First-principles data

LDA predicts that GeCSi10 (Cm) has a cell volume per atom of 17.8 A^3/atom.
GGA-PBEsol predicts that InGa2Al3As4P2 (P1) has an enthalpy of formation of -0.38 eV atom⁻¹.